{"formula": "Cl-loss channel forming MoCl4(OH)⁻ in DEA to gaseous MoCl5(OH)", "xc": "B2GP-PLYP-D3(BJ)//ωB97X-D3(BJ)", "remark": "not checked against measurements", "thermodynamic threshold energy at 0 K [eV]": -2.26}